Calculated properties

We ran r²SCAN+rVV10 shifted to the HSE06 gap on monoclinic Sr2NCl3 in C2/m and found that its n_∞ is 1.82, its high-frequency dielectric constant is 3.31, its refractive index n (λ = 589 nm) is 1.92, its zero-frequency electronic birefringence Δn(0) is 0.153, its birefringence at 589 nm is 0.272 and its threshold energy for direct absorption of 1 per micrometer is 2.15 eV.

We ran r²SCAN on hexagonal ErNiP in P6_3/mmc and found that its g(E_F) is 0.42 per eV per atom.

We ran r²SCAN on tetragonal PdAuSn4 in P4/mmm and found that its C11 is 93.5 GPa, its C12 is 78.6 GPa, its C13 is 66.8 GPa, its C33 is 107 GPa, its C44 is 7.5 GPa and its C66 is 20.1 GPa.

We ran r²SCAN on monoclinic Sr3In2Ge4 in C2/m and found that its C46 is 2.6 GPa.